First-principles data

compound & symmetry & functional & B0 [GPa] \\
\hline
C16H20N4O4 & P-1 & r2SCAN+rVV10 & 14 \\
Fe2CoPd3 & Cmmm & r2SCAN & 179 \\